First-principles data

Within RPBE at r2SCAN's lattice, oxygen on the arsenic site (OAs) in zincblende gallium arsenide (trigonal C_3v center, charge q = +1) is found to have an average distance between the defect O and its 3 neighbouring Ga atoms in a supercell of 64 lattice sites sampled at a single k-point of 2.045 Å.